| compound | symmetry | case | theory | volume [Å³/atom] |
|---|---|---|---|---|
| CuPt2W | Cmmm | - | EAM (force field) | 14.7 |
| NbHfLuO6 | P-31c | - | r²SCAN | 12.8 |
| AgCa2Sb | Fm-3m | - | GGA-PBEsol | 25.7 |
| AgCdBi | C2/m | - | HSE06 | 25.6 |
| Heusler HfPd2Sn | Fm-3m | - | MS2 | 17.3 |
| Sr3InO | Pm-3m | - | LDA+U | 26.2 |
| SnCoCa | P4/nmm | - | HSE06 | 24.1 |
| ZrSi2CGe2 | Imm2 | ε_biax = -3% in the (100) plane | HISS | 18.0 |